Calculated properties

Task: estimate the r2SCAN result for Sb<sub>Ge</sub> (site 2 of 3) in SnGe<sub>3</sub>Si<sub>10</sub> (R3m) (substitution level 1/9).
Answer: density of states N(E) averaged over approximately E<sub>F</sub> ± 0.4 eV 0.154 states/eV per atom

Task: estimate the PET-OMat-S (machine-learned potential) result for Sc<sub>3</sub>Au<sub>2</sub>CuZn<sub>3</sub> (P-62m) (remark: doubtful: it relaxed to a cell whose proportions differ from the given one's by over 8%).
Answer: lowest q = 0 optical phonon frequency ν<sub>opt</sub> (minus sign if imaginary) 78.92 cm⁻¹

Task: estimate the HSE06 result for v<sub>Zn</sub><sup>0</sup> in Fr<sub>4</sub>ZnP<sub>2</sub> (R-3m) (28-atom supercell, referenced to the pure elements) (remark: doubtful: it includes the strain energy of another functional's geometry).
Answer: formation enthalpy 2.8 eV

Q: What does r2SCAN+rVV10 give for the (10-10) surface of YHfCoAs2 (P63mc) (10.4 Å film) (remark: doubtful: it includes the strain energy of another functional's geometry)?
A: The specific surface energy is 2.1 J/m².

Q: What does PBEsol give for the (110) surface of CuAl<sub>8</sub> (I4/mmm) (11.9 Å thin film)?
A: The WF is 4.4 eV.

Task: estimate the N12 result for Cl<sub>S</sub> in Ti<sub>3</sub>S (Cmcm) (substitution level 1/6).
Answer: substitutional energy 2.5 eV

Task: estimate the LDA result for the (11-20) surface of Cd2HgSSe2 (P3m1) (10.6 Å film).
Answer: VBM depth below vacuum 5.6 eV

Q: What does r2SCAN+rVV10 give for the (110) surface of Hf<sub>2</sub>ZrNi (P4/mmm) (11.2 Å thin film)?
A: The specific surface energy is 2.0 J/m².

Q: What does r2SCAN give for the (311) surface of L12 Ni<sub>3</sub>Fe (Pm-3m) (5.3 Å thin film)?
A: The magnetization M is 1.4 Bohr magnetons per atom.

Q: What does PBEsol give for the (001) surface of UPb<sub>2</sub>TeO<sub>8</sub> (P2<sub>1</sub>/c) (11.9 Å thin film)?
A: The specific surface energy is 0.6 J/m².

Task: estimate the HSE06 result for Y3AsP2O12 (C222).
Answer: density ρ 2.605 g/cm3, ⟨d<sub>NN</sub>⟩ 1.667 angstrom, a-axis lattice constant 5.740 angstrom, unit cell dimension b 10.13 angstrom, unit-cell edge length c 13.06 angstrom and mean nearest-neighbour (NN) distance of phosphorus for a coordination number of 4 1.530 angstrom

Task: estimate the r2SCAN-L result for LaTa<sub>2</sub>SiGeC (P4mm).
Answer: density of states N(E) averaged over approximately E<sub>F</sub> ± 0.4 eV 0.538 states/eV per atom

Q: What does r2SCAN give for a (010)-cut slab of diiron carbide (film thickness ~10 Å)?
A: The calculated bandgap energy is 0.0 eV.

Task: estimate the r2SCAN+SOC result for the (0001) surface of La<sub>2</sub>Pd<sub>6</sub>B (R-3m) (5.1 Å thin film) (remark: doubtful: it includes the strain energy of another functional's geometry).
Answer: specific surface energy 0.9 J/m²

Q: What does AM05 give for the (10-10) surface of Li3LaAs2 (P-3m1) (18.7 Å film) (remark: doubtful: it includes the strain energy of another functional's geometry)?
A: The specific surface energy is 1.2 J/m².

Task: estimate the r2SCAN result for Mo<sub>V</sub> in V<sub>2</sub>W (Fd-3m) (substitution level 1/16).
Answer: density of states N(E) averaged over approximately E<sub>F</sub> ± 0.4 eV 0.697 states/eV per atom

Task: estimate the PET-OMat-S+D3(BJ) (machine-learned potential) result for v<sub>Sb</sub><sup>0</sup> (site 1 of 2) in Ga<sub>2</sub>Al<sub>2</sub>As<sub>3</sub>Sb (Cm) (48-atom supercell, referenced to the pure elements).
Answer: formation enthalpy 2.1 eV

Task: estimate the PBEsol result for the (100) surface of Na2CrO4 (I-42m) (13.8 Å film).
Answer: electron affinity χ 4.0 eV

Q: What does PBEsol give for CuNiAl<sub>4</sub>Ru<sub>4</sub> (P4/m)?
A: The mean atomic volume is 13 Å3/atom.

Task: estimate the LDA result for CuAlSeTe (Cc).
Answer: CBM effective mass 0.10 m0

Q: What does HSE06+D3(BJ) give for Zn substituting for Nb (site 1 of 2) in NbSe2 (P63/mmc) (1 in 12) (remark: doubtful: it includes the strain energy of another functional's geometry)?
A: The substitutional energy is 2.8 eV.

Q: What does HSE06 give for Ti<sub>4</sub>FeRh (P4/mmm)?
A: The density of states N(E) averaged over approximately E<sub>F</sub> ± 0.2 eV is 0.523 states/eV per atom.

Task: estimate the r2SCAN result for CaLaPt<sub>2</sub>Ni<sub>6</sub>B<sub>2</sub> (P6/mmm).
Answer: density of states N(E) averaged over approximately E<sub>F</sub> ± 0.4 eV 0.402 states/eV per atom

Q: What does r2SCAN+SOC give for the (100) surface plane of tetragonal Ce-Au-Zn compound CeAu4Zn2 (I4/mmm) (3.5 Å thick)?
A: The density of states N(E) averaged over approximately E<sub>F</sub> ± 0.2 eV is 0.648 states/eV per atom, the maximum site-projected spin moment is 1.185 μB and the magnitude of the largest atomic orbital magnetic moment is 0.248 μB.

Q: What does HSEsol give for Ca<sub>9</sub>In<sub>4</sub>N (P-1)?
A: The density of states N(E) averaged over approximately E<sub>F</sub> ± 0.4 eV is 0.548 states/eV per atom.

Q: What does r2SCAN give for the (010) surface of LaCrSe3 (Pnma) (7.9 Å film)?
A: The magnetization M is 0.6 Bohr magnetons per atom.

Q: What does r2SCAN give for the (0001) surface of CsMo<sub>3</sub>S<sub>3</sub> (P6<sub>3</sub>/m) (8.8 Å thin film)?
A: The VBM depth below vacuum is 4.1 eV.

Q: What does PBEsol give for TiNbAl (P6<sub>3</sub>/mmc)?
A: The B<sub>0</sub> is 148 GPa.

Q: What does r2SCAN give for La substituting for Sr in NaSrRhF6 (P312) (25% La)?
A: The calculated largest energy gap near the Fermi level is 1.438 eV and the calculated HOMO-LUMO gap is 0.000 eV.

Task: estimate the r2SCAN result for Cu<sub>Ca</sub> in brownmillerite dicalcium aluminate (substitution level 1/8).
Answer: total spin moment per cell 1 μB and maximum site-projected spin moment 0.658 μB

Q: What does PET-MAD-S 1.6 (machine-learned potential) give for Zr<sub>2</sub>Ge (P4/nmm)?
A: The B<sub>0</sub> is 106 GPa.

Task: estimate the PET-OMat-S (machine-learned potential) result for Zn<sub>2</sub>Ge<sub>2</sub>AsSb<sub>3</sub> (C2).
Answer: Debye characteristic temperature from elastic data 239.0 K